Formula	Symmetry	System	Functional	Remark	Result
monoclinic ZrO2(-111), hydroxylated (4.5 bridging OH per nm²)	-	reaction O-H* + RuO4 → O-RuO3(OH)*, A = 1.33 nm², P = 10 Pa	transition-state theory on optB88-vdW//r2SCAN+rVV10	r2SCAN+rVV10 missed its lab check on sticking probabilities; other bonds change too	log10 of the reverse rate constant in s⁻¹ (250 °C) 6.0
decomposition of surface-bound HCOO to surface-bound CO2 and hydrogen adatom on Mo(321)	-	-	RPBE//rev-vdW-DF2	-	activation barrier from the adsorbed reactant 1.21 eV
a bilayer of α-In2Se3 (fourfold side up) on α-In2Se3 (fourfold side down) in AbBcA BaCcB stacking	-	at -2% biaxial strain, sites lettered from the bottom, anions in capitals	HSE06-D3(BJ) on r2SCAN+rVV10 geometries	not checked against measurements; a layer's own planes slip at some shifts, so it may keep its form only by symmetry	electrostatic potential step (vacuum above minus below) 13.4 mV
bare TiN(100)	-	reaction Ru(chd)(CO)3 → C9H7O3Ru* + H* (by C-H scission, on the surface's metal atoms; Ru(chd)(CO)3 = tricarbonyl(1,3-cyclohexadiene)ruthenium) at a full inhibitor layer of acetic acid (bound by AcOH → C2H3O2* + ½ H2; 5.6 per nm²), 1.78 nm² cell	r2SCAN+rVV10	not checked against measurements; from a constrained structure, not a true saddle; its electronic state is in doubt	activation barrier (from the adsorbed state) 3.93 eV
LiPdGa2	Fm-3m	r2SCAN structure	r2SCAN+SOC	-	product ρλ of resistivity and mean free path (constant mean free path) 11.5 ×10⁻¹⁶ Ω m²
gas-phase reaction [ScH3]2 → 2 ScH3	-	-	a collision-limit estimate on ωB97M(2)//PBE0-D3(BJ)	not checked against measurements	log10 of an upper bound on the high-pressure rate constant in s⁻¹ (200 °C) -9.2; log10 of an upper bound on the high-pressure rate constant in s⁻¹ (300 °C) -4.3; log10 of an upper bound on the high-pressure rate constant in s⁻¹ (400 °C) -0.8
amorphous phase of In-Ga-Zn-O with 4:1:1 cation stoichiometry	-	O atom (bonded to 1 Ga and 3 Zn; 2.57 Å from the defect) at interstitial H (charge -1; as H on metal; nearest metals Zn at 1.7 Å, Ga at 1.7 Å, Zn at 2.3 Å, Zn at 2.7 Å and Ga at 3.1 Å)	r2SCAN	not checked against measurements; a learned potential made the glass; usually not the lowest form at this charge; without the cell's charged background, about 0.2 eV higher per unit of positive charge; with the core hole its sign may differ	initial-state O 1s binding-energy shift (relative to its element's mean in the defect-free film) 0.29 eV; initial-state O 1s binding-energy shift (relative to the same atom without the defect) 0.01 eV
bond scission in CH2NH2* yielding CH2NH* + H* on Si-terminated TiSi(210) (axes chosen so that b < c < a)	-	-	harmonic transition-state theory on rev-vdW-DF2	this method missed its lab check on barriers	log10 of the forward rate constant in s⁻¹ (200 °C) 3.2; log10 of the forward rate constant in s⁻¹ (300 °C) 4.9; log10 of the forward rate constant in s⁻¹ (400 °C) 6.2; log10 of the backward rate constant in s⁻¹ (300 °C, per site at unit coverages) 3.7
amorphous HfO2 surface with an OH density of 6.7 nm⁻²	-	HfCl4 adsorbed on a full inhibitor layer of butylamine (bound by BuNH2 + OH* → C4H10N* + H2O; 4.2 per nm²), less one molecule per cell,, 1.19 nm² supercell	HSE06-D3(BJ)//r2SCAN+rVV10	not checked against measurements; includes a rearrangement of the surface; one patch of a glass that a learned potential made	molecular adsorption energy (negative if bound) -2.23 eV
amorphous phase of In-Ga-Zn-O with 3:1:1 cation stoichiometry	-	metal with the most spin at an O vacancy (charge +1)	r2SCAN	not checked against measurements; a learned potential made the glass; this method's Ga and In couplings were 30 to 70% too small in two measured radicals; the isotropic part lacks core polarization; such forms are almost never the stable ones; some sites may ionize in a larger cell; some sites aren't minima in HSE06	isotropic ¹¹⁵In hyperfine coupling (mean over 16 sites where that is In) 2424 MHz; isotropic ¹¹⁵In hyperfine coupling (lowest of 16 sites where that is In) 1172 MHz; isotropic ¹¹⁵In hyperfine coupling (highest of 16 sites where that is In) 6395 MHz; scatter (1σ) of the isotropic ¹¹⁵In hyperfine coupling (over 16 sites where that is In) 1302 MHz; isotropic ¹¹⁵In hyperfine coupling (mean over the 12 sites where it's bonded to 4 O) 2352 MHz; isotropic ¹¹⁵In hyperfine coupling (mean over the 3 sites where it's bonded to 5 O) 1391 MHz
gas-phase DEA reaction CuH2 + e⁻ → CuH + H⁻	-	-	CCSD(T)//ωB97X-D3(BJ)	not checked against measurements	thermochemical threshold energy at 0 K 0.49 eV
reaction 2 RuCl2(CO)3(g) + 13/3 SiH3N(CH3)2(g) → Ru2Si3(s) + 4/3 SiHCl3(g) + 13/3 CH3NCH2(g) + 6 CO(g) + 8 H2(g)	-	-	rev-vdW-DF2	this method missed its lab check, putting depositions too far uphill	electronic reaction energy 4.06 eV; reaction free energy with each gas at 1 bar (200 °C) -5.26 eV; reaction free energy with each gas at 1 bar (300 °C) -6.93 eV; reaction free energy with each gas at 1 bar (400 °C) -8.60 eV